First-principles data

We ran DFT (PBEsol) on F6ITl (space group R-3m) and found that its volume is 18.8 Å³ per atom.